DFT results

Formula; Space group; Theory; Result
monoclinic Ag₂AuGe₂Si₃P₆; Cm; Boltzmann equation in r²SCAN; "share of the lattice thermal conductivity that is tunnelling between modes at 300 K by the Boltzmann equation in r2SCAN 32.27 %; ratio of the best direction's lattice thermal conductivity to the worst's at 300 K by the Boltzmann equation in r2SCAN 1.26; lattice thermal conductivity in its worst direction at 300 K by the Boltzmann equation in r2SCAN 0.65 W/(m K); mean width of the phonons, as a share of their frequency, at 300 K by the Boltzmann equation in r2SCAN 4.54 %; mean lattice thermal conductivity at 300 K by the Boltzmann equation in r2SCAN 0.72 W/(m K)"
orthorhombic BiInO₂; Cmcm; r²SCAN+rVV10; volume 17.4 Å³ per atom